DFT results

## gas-phase reaction Al(CH3)2Cp → Al(CH3)2 + Cp
PBE0-D3(BJ) results
remark: not checked against measurements
heat of reaction, ΔH, at 298 K: 326.7 kJ mol⁻¹
reaction entropy at 298 K and 1 bar: 186 J/(mol K)

## Rh (Fm-3m), Ni migration by the vacancy mechanism, path: the lowest for long-range travel, on Rh's site, paired with a vacancy of Rh
DFT-PBEsol results
remark: this method missed its lab check
migration volume (positive if pressure raises the barrier): 2.1 Å³
biaxial strain sensitivity of the activation energy for migration, (111) plane, tension positive, signed minimum over orientations: -69 meV/%
rate of change of the diffusion barrier with equibiaxial tensile strain in the (111) plane, highest value over orientations: -52 meV/%
min. dE_m/dε over orientations (uniaxial stress ∥ [100], tensile ε > 0): -111 meV/%
max. dE_m/dε over orientations (uniaxial stress ∥ [100], tensile ε > 0): 33 meV/%

## gas-phase reaction RhCl(CO)2 → RhCl(CO) + CO
r²SCAN-D4//PBE0-D3(BJ) results
remark: not checked against measurements; spin-orbit coupling is treated only roughly
heat of reaction, ΔH, at 298 K: 223.0 kJ mol⁻¹

## HfF4(100), ligand transfer F* + Hhfac → hfac* + HF, which hands hfac to a top Hf atom (originally bonded to 6 F), 1.52 nm² cell
ωB97M-V//r²SCAN+rVV10 results
remark: not checked against measurements
adsorption energy of the reactant in the initial state, negative when bound: -1.55 eV
reaction energy from the separated reactants to the separated products: -0.81 eV
final-state energy before desorption, relative to the separated reactants: -1.37 eV
energy of the desorbed gaseous product relative to its adsorbed state: 0.56 eV

## Ir (Fm-3m), Cu-C pair (Cu on Ir's site and interstitial C), 108-site supercell, 2.04 Å apart, sharing 4 host neighbours, C beside 5 Ir
DFT-r2SCAN results
change in total relaxation volume on association of the two defects: -0.5 Å³
max. displacement of a matrix atom: 0.10 Å
Cu Bader charge: 0.46 e
shortest Cu-Ir interatomic distance: 2.65 Å
off-centre shift of copper relative to its lattice site: 0.12 Å
C Bader charge: -0.64 e

## hydroxylated monoclinic HfO2(001) with 7.6 bridging OH/nm², reaction O-H* + O-Hf(NMe2)3* → (O)2Hf(NMe2)2* + HNMe2 (later ligand exchange; following O-H* + Hf(NMe2)4 → O-Hf(NMe2)3* + HNMe2; the grafted Hf is bonded to two O and one OH of the surface), cell cross-section 1.06 nm² parallel to the surface
rev-vdW-DF2//r²SCAN+rVV10 results
remark: not checked against measurements
reaction energy with products at infinite separation: 0.43 eV
reaction energy to the adsorbed products, before desorption: -0.70 eV
energy needed to release the adsorbed product into the gas phase: 1.13 eV

## amorphous Si3N4 functionalized with NH2 (4.3/nm²) and NH (4.3/nm²), etch step (*N)3SiF + HF(g) → (*N)2SiF2 + *NH (HF breaking the Si-N back bond, with a neighbouring group of the surface as the proton's relay), at the silicon atom that originally has one 1.61 Å Si-F bond and 1.74, 1.74 and 1.75 Å Si-N bonds, losing the 1.74 Å bond, 1.16 nm² per cell
HSE06-D3(BJ)//r²SCAN+rVV10 results
remark: one patch of a glass that a learned potential made; one site of one small amorphous model; the saddle covers only a later part of the step; the surface is metastable, as it has a lower form
calculated electronic band gap of the thin slab in the transition structure, with surface states included: 4.53 eV

## HF + Si(OSiH3)3(NHSiH3) reaction yielding SiF(OSiH3)3 + SiH3(NH2) in water, un-ionized molecules at 1 M in pure water, without explicit solvation
r²SCAN-D4/SMD//B3LYP-D4 results
remark: checked against only a few measurements; the continuum hydrates HF too weakly
Gibbs free energy of reaction at 25 °C: -71.6 kJ mol⁻¹

## the reaction AlH3Br* → AlH2Br* + H* on Al-terminated Al3Ta(110)
r²SCAN+rVV10//rev-vdW-DF2 results
remark: this method puts whole depositions too far uphill
reaction energy for separately adsorbed reactants and products: 0.12 eV

## wurtzite AlN co-doped with Ga (8.33% of cation sites) and Gd (8.33% of cation sites), zero stress, one Al40Ga4Gd4N48 special quasirandom structure (SQS)
DFT-r2SCAN results
remark: not checked against measurements
lattice parameter a: 3.175 Å
unit-cell edge c: 5.074 Å

## the gas-phase dissociative electron attachment e⁻ + WCl4(OH) → WCl4 + OH⁻
PBE0-D3(BJ)//ωB97X-D3(BJ) results
remark: not checked against measurements
thermochemical threshold at 0 K: 1.88 eV

## a regular Si-O bond near the interface of SiO2 on the polar faces of Al0.25Ga0.75N, 1.6 Å into the amorphous SiO2 from interface 1, the metal face, (0001), of Al0.25Ga0.75N against SiO2, total charge 0, reaction: Si-O + H2 → Si-H + H-O
r²SCAN+rVV10 + transition-state theory with a kT/h prefactor results
remark: one path at one site in one model; may include a change elsewhere in the stack; not checked against measurements
log10 of the ZPE-corrected forward rate constant in s⁻¹ at 125 °C: -3.8
log10 of the ZPE-corrected forward rate constant in s⁻¹ at 400 °C: 3.3
base-10 logarithm of the reverse rate constant (s⁻¹) including zero-point energy at 125 °C: -5.4
base-10 logarithm of the reverse rate constant (s⁻¹) including zero-point energy at 400 °C: 2.3

## ZnCl2 + Si2H6 → Zn(SiH3)Cl + SiH3Cl (silylation, gas phase)
ωB97M-V//ωB97X-D3(BJ) results
Eckart κ(T) for the highest transition state at T = 100 °C: 1
Eckart κ(T) for the highest transition state at T = 200 °C: 1
Eckart κ(T) for the highest transition state at T = 300 °C: 1
Eckart κ(T) for the highest transition state at T = 400 °C: 1

## gaseous Ta(CH3)3Cl2, 10 Pa in 100 Pa N2
unimolecular rate theory on PBE0-D3(BJ) results
remark: the same calculation in ωB97M-V missed its lab check on main-group rates; faster routes may be missing
lg(k/s⁻¹) at 100 °C, total for one-step unimolecular decomposition: -8.5
lg(k/s⁻¹) at 200 °C, total for one-step unimolecular decomposition: -3.7
lg(k/s⁻¹) at 300 °C, total for one-step unimolecular decomposition: -0.6
lg(k/s⁻¹) at 400 °C, total for one-step unimolecular decomposition: 1.6
T_dec (total one-step unimolecular decomposition rate = 0.01 s⁻¹): 250 °C

## gas-phase reaction InH2I → InH + HI
transition-state theory on PBE0-D3(BJ) results
remark: not checked against measurements
log10 of the HPL rate constant k∞ in s⁻¹ at 200 °C: -3.9
log10 of the HPL rate constant k∞ in s⁻¹ at 300 °C: -0.8
log10 of the HPL rate constant k∞ in s⁻¹ at 400 °C: 1.3

## Cl–Si bond scission of SiCl* to Cl* + Si* over Mo(110)
rev-vdW-DF2 results
remark: this method missed its lab check; the saddle is mainly another motion than the bond's breaking
activation energy (E_a) relative to the adsorbed reactant state: 0.36 eV

## NH2⁻ + TiCl2 fragmentation channel in DEA to gaseous TiCl2(NH2)
B2GP-PLYP-D3(BJ)//ωB97X-D3(BJ) results
remark: not checked against measurements
thermochemical threshold at 0 K: 3.20 eV

## a single F adatom on bare cubic TaN(100), distorted
RPBE results
remark: the same calculation in r2SCAN+rVV10 missed its lab check on barriers; a soft, vacancy-free slab, unlike the real crystal
lowest hopping diffusion barrier: 0.957 eV
adatom migration barrier for hopping in the second most favorable direction: 1.162 eV

## gaseous PBr2
PBE0-D3(BJ) results
dipole moment of the molecule, μ: 0.37 D
E_HOMO: -6.59 eV
calculated H-L gap: 3.29 eV
ZPE: 5.8 kJ mol⁻¹
standard-state entropy at 298 K: 310 J/(mol K)
harmonic ν̃ of the most intense IR band: 418 cm⁻¹

## hydroxylated α-Al2O3(0001), with 15.3 bridging OH per nm², reaction O-H* + Hf(OtBu)4 → O-Hf(OtBu)3* + tBuOH (first ligand exchange), 1.37 nm² cell
rev-vdW-DF2//r²SCAN+rVV10 results
remark: not checked against measurements
ΔE_ads before reaction (negative if bound): -1.45 eV
reaction energy from separated reactants to separated products: -1.18 eV
energy of the separated products relative to the separated reactants, at the best site found: -1.62 eV
product-complex energy relative to the separated reactants (products adsorbed, not yet desorbed): -1.64 eV
energy needed to release the adsorbed product into the gas phase: 0.46 eV

## D024 HfPt3 (P63/mmc, No. 194), relaxed using the r2SCAN functional
DFT-HSE06 results
average Fermi velocity: 6.62 ×10⁵ m/s

## amorphous multicomponent oxide with In, Ga and Zn cations in a mole ratio of 1:4:1, O atom (bonded to 2 Ga and 1 Zn; 3.95 Å from the defect) at interstitial H (charge -1; as a hydroxyl; nearest metals Ga at 2.4 Å, Ga at 2.4 Å, Ga at 2.5 Å, In at 2.7 Å and In at 2.9 Å)
HSE06 on r²SCAN geometries results
remark: such values missed their lab check; a learned potential made the glass; metals trap two of the electrons, and in HSE06 such forms are almost never as stable as charge +1; includes a lasting rearrangement of the glass; the sign means little, as η is near 1
¹⁷O QCC (C_Q): -5.87 MHz

## interstitial O in amorphous In-Ga-Zn oxide (In:Ga:Zn = 2:3:1), at a site where it rests at charge 0 as a peroxide ion, with O bonded to In at 2.12 Å, In at 2.19 Å, and O bonded to Ga at 2.00 Å, Ga at 2.03 Å
DD-PBE0 results
remark: a learned potential made the glass; not checked against measurements, and a related check on crystals missed; a single hole may be bound too weakly; one site in one model
effective U of the defect: -0.60 eV

## a-HfO2/a-SiO2 between TiN(001) electrodes with 1.7 extra O atoms per nm², added Si atom (bonded to 4 O at 1.62 to 1.68 Å; 3.4 Å into the amorphous HfO2 from the electrode's outer plane) at Si on Hf's site (3.4 Å into the amorphous HfO2 from the electrode's outer plane) in a stack
DFT-r2SCAN results
remark: one small model of the interface; includes a wider rearrangement of the stack
q_Bader(Si) in the ground state: 3.29 e
electron gain on the core-hole atom in bands within about 1 eV of the Fermi level: 0.02

## (Zn, Hf)-codoped AlN in the rocksalt structure (25% and 25% of cation sites, respectively), zero stress, one Al24Zn12Hf12N48 special quasirandom structure (SQS)
r²SCAN+rVV10 results
remark: not checked against measurements
lattice parameter a: 4.275 Å

## isolated neutral Zr–Nb atom pair, lowest-energy state found, with respect to the isolated atoms
scalar-relativistic ωB97M-V results
remark: not checked against measurements
potential energy of interaction with the atoms 0.7 Å apart: 804.9 eV
potential energy of interaction with the atoms 0.8 Å apart: 498.2 eV
potential energy of interaction with the atoms 0.9 Å apart: 308.0 eV
potential energy of interaction with the atoms 1 Å apart: 190.5 eV
potential energy of interaction with the atoms 1.1 Å apart: 117.3 eV
potential energy of interaction with the atoms 1.2 Å apart: 71.87 eV

## amorphous In-Ga-Zn oxide (In:Ga:Zn = 5:1:3), Zn atom (bonded to 4 O; 3.63 Å from the defect) at an O vacancy holding one H (charge +1; as H on metal; the missing O was bonded to 2 In, 1 Ga and 1 Zn; nearest metals Ga at 2.0 Å, In at 2.3 Å, In at 2.5 Å, Zn at 2.5 Å and In at 3.4 Å)
HSE06 on r²SCAN geometries results
remark: such values missed their lab check; a learned potential made the glass
zinc-67 quadrupolar coupling C_Q: 27.9 MHz

## amorphous SiO2 with 4.1 OH per nm², reaction O-SiPh(OMe)2* + H2O → O-SiPh(OH)(OMe)* + MeOH (co-reactant's ligand exchange; following O-H* + SiPh(OMe)3 → O-SiPh(OMe)2* + MeOH; the grafted Si is bonded to one O of the surface), 1.45 nm² cell
transition-state theory on ωB97M-V//r²SCAN+rVV10 results
remark: r2SCAN+rVV10 missed its lab check on barriers; a higher saddle may lie on the way; one patch of a glass that a learned potential made
log10(rate/s⁻¹) per free site from the gas at 1 Torr, 100 °C: -7.7
log10(rate/s⁻¹) per free site from the gas at 1 Torr, 200 °C: -6.0
log10(rate/s⁻¹) per free site from the gas at 1 Torr, 300 °C: -4.8
log10(rate/s⁻¹) per free site from the gas at 1 Torr, 400 °C: -3.9
log10 of the surface reaction rate constant in s⁻¹, starting from the adsorbed state, at 100 °C: -3.6
log10 of the surface reaction rate constant in s⁻¹, starting from the adsorbed state, at 200 °C: -0.4

## amorphous SiOCN network in which 11% of the atoms are hydrogen (simulation cell Si40O40N18C10H14), one NH3 molecule
transition-state theory on r²SCAN+rVV10 results
remark: not checked against measurements; the glass is a bond-switching model; may hold only below about 10^1 Pa; uncertain by an order of magnitude or more; a real film may be far more permeable
median log10 gas permeability over 5 cells (mol·m⁻¹·s⁻¹·Pa⁻¹, dilute limit, 25 °C): -23.9

## otherwise H-terminated Si(001)-(2×1), reaction GeH3* → GeH* + H2(g) (elimination from an adsorbed fragment; the group's H leaves with one of its own H atoms) at the two atoms of one dimer (Ge-GeH3 and Ge-H), cell cross-section 2.36 nm² parallel to the surface
transition-state theory on r²SCAN+rVV10 results
remark: not checked against measurements; a lower path may exist
log10[k(400 °C)/s⁻¹]: 0.2
log10[k(600 °C)/s⁻¹]: 3.2
log10[k(800 °C)/s⁻¹]: 5.1
log10[k(1000 °C)/s⁻¹]: 6.5

## Gd-doped zinc-blende Al0.83Sc0.17N (16.7% of cations replaced), zero stress, one Al32Sc8Gd8N48 special quasirandom structure (SQS)
DFT-PBEsol results
remark: not checked against measurements
lattice parameter a: 4.604 Å

## reaction PF2(a) → PF(a) + F(a) on δ-Ni2Si(100), Ni termination, b < a < c axis convention
optB88-vdW//rev-vdW-DF2 results
remark: not checked against measurements
reaction energy for separately adsorbed reactants and products: -0.18 eV